Calculated properties

Compound; Symmetry; Case; Method; Remark; Result
HfF4(100) surface; -; ligand transfer F* + TiCl4 → Cl* + TiFCl3, which hands Cl to a top Hf atom (originally bonded to 6 F), 1.52 nm² slab cell; r2SCAN+rVV10; -; equilibrium length of the newly formed Cl-Hf bond in the optimized product structure 2.30 Å
gas-phase reaction YI3 + H2O → YI2(OH) + HI; -; -; transition-state theory on CCSD(T)//PBE0-D3(BJ); "not checked against measurements; the saddle lies below the separated products; the reactants first form a complex; the barrier from the reactants' complex may be much higher"; "log10 of the rate per molecule in s⁻¹ at a co-reactant partial pressure of 100 Pa and 200 °C 4.3; log10 of the rate per molecule in s⁻¹ at a co-reactant partial pressure of 100 Pa and 300 °C 4.8; log10 of the rate per molecule in s⁻¹ at a co-reactant partial pressure of 100 Pa and 400 °C 5.2"
In,Ta-codoped polar orthorhombic Hf0.5Zr0.5O2 (Pca2₁) with 12.5% In and 12.5% Ta on the cation sites; -; zero stress, single Hf12Zr12In4Ta4O64 SQS, homogeneous polarization switching via the tetragonal phase; r2SCAN+rVV10; not checked against measurements; "polarization reversal barrier 60.5 meV per formula unit; ΔE(reversed − initial), same dopant site occupancy -0.9 meV per formula unit; P_sp (half the switching charge along c) 53.0 μC/cm²"
AlN(0001) with θ(NH2) = 0.75 and θ(NH3) = 0.25 per top-layer Al atom; -; pyridine adsorbed, in-plane cell area 1.00 nm²; transition-state theory on rev-vdW-DF2//r2SCAN+rVV10; "not checked against measurements; the polar slab has an unscreened field"; "k_B T² d ln k_des/dT for molecular desorption at 250 °C 0.33 eV; decadic logarithm of the molecular desorption rate constant in s⁻¹ at 150 °C 11.8; decadic logarithm of the molecular desorption rate constant in s⁻¹ at 250 °C 12.6; decadic logarithm of the molecular desorption rate constant in s⁻¹ at 350 °C 13.1"
the aqueous oxidation of the Si-Ge bond of Si(GeH3)(OH)2-GeH3 (a cluster model of SiGe) by H2O2 with HCl; -; 3 further explicit waters, etchant at 1 mol/L, its parts already together, multistep oxidation; PBE0-D3(BJ)/SMD//B3LYP-D4; this method missed its lab check; "Gibbs free energy of association of the separated reactants into the reactant complex at 25 °C 4.7 kJ/mol; Gibbs free energy of the first transition state (Si-O bond formation and H transfer) relative to the separated reactants at 25 °C 58.8 kJ/mol; ΔG(separated reactants → intermediate adduct) at 25 °C 51.8 kJ/mol; relative Gibbs energy of TS2 at 25 °C (forming Ge–O, breaking Si–Ge and O–O, transferring H, separated reactants = 0) 78.8 kJ/mol; G_rel of the product complex (25 °C, reference: infinitely separated reactants) -454.7 kJ/mol"
perovskite-type SrTiO3; -; film orientation: (111), biaxial strain: +2%, space group: Cc, No. 9; HSE06 on r2SCAN+rVV10 geometries; "not checked against measurements; functionals give different space groups"; calculated energy band gap 3.62 eV
aluminum; Fm-3m, #225; (111) cleavage through a layer of substitutional Zr on Al sites, 1 Zr per 4 primitive in-plane unit cells (planar density 3.63 × 10¹⁴ cm⁻²), electrically neutral cell, fracture plane between layers initially 2.30 Å apart; DFT (r2SCAN); -; cohesive stress at a rigid separation of 2.2 Å 2.84 GPa
amorphous phase of In-Ga-Zn-O with 1:3:6 cation stoichiometry; -; "O atom (bonded to 1 Ga and 1 Zn; to 1 Ga and 2 Zn without the defect; 1.53 Å from the defect) at interstitial H (charge +1; as a hydroxyl; nearest metals Zn at 2.5 Å, Zn at 2.7 Å, In at 2.7 Å, Zn at 2.7 Å and Ga at 2.8 Å)"; LAK on r2SCAN geometries; "such values missed their lab check; a learned potential made the glass; includes a lasting rearrangement of the glass; the sign means little, as η is near 1"; C_Q(¹⁷O) 3.89 MHz
the aqueous equilibrium [Fe(NH2OH)(H2O)5]³⁺ + NH2OH ⇌ [Fe(NH2OH)2(H2O)4]³⁺ + H2O; -; ligand, in any protonation state: hydroxylamine; ωB97M-V/C-PCM//B3LYP-D4 with no outer waters; the same calculation in ωB97M-V/SMD missed its lab check; base-10 logarithm of the binding constant K at 25 °C 7.9
Ti interstitial impurity inside a free-standing trigonal-prismatic (2H) MoSe2 monolayer; -; -; r2SCAN+rVV10; -; preferred charge state when the Fermi level lies at the middle of the band gap 0.00 e
C2H4* dissociation to 2 CH2* on the Al termination of RuAl(100); -; -; rev-vdW-DF2; -; "carbon–carbon distance in the transition structure (bond being broken) 2.58 Å; rigid-slab imaginary frequency at the first-order saddle point, given as a positive number 360 1/cm; net Bader charge of the adsorbate at the transition state -1.89 e; ZPE correction to the forward barrier -0.14 eV"
amorphous InGaZnO4 surface with 6.9 OH nm⁻²; -; etch step *In + *OH + HI(g) → *In-I + H2O(g) (HI turning OH into H2O, with its I going to In), 1.16 nm² slab cell; RPBE//r2SCAN+rVV10; "not checked against measurements; a better way to the gas may need less; no saddle was found; one patch of a glass that a learned potential made; the barrier from the intact adsorbed state is unknown; the surface is metastable, as it has a lower form"; maximum energy climb along the path through desorption, from any state to a later one 0.14 eV